DFT results

Task: estimate the MACE-MPA-0 (machine-learned potential) result for La2NAs [P4/mmm].
Answer: formation energy -1.12 eV per atom

Task: estimate the vdW-DF result for Zr5Ir4Co [P4/mmm].
Answer: net magnetic moment 0.06 μB per atom

Q: What does MACE-MPA-0 (machine-learned potential) give for HgMg3S2Te2 [R3m]?
A: The formation energy is -0.89 eV per atom.

Q: What does r2SCAN give for AgH2OCl [Pmma] (-1% (001) biaxial strain)?
A: The lattice constant a is 6.114 Å, the lattice constant b is 4.032 Å, the lattice constant c is 5.580 Å, the density is 3.895 g/cm³, the mean distance to the nearest neighbour is 1.532 Å and the shortest distance from Cl to its first shell of neighbours is 2.234 Å.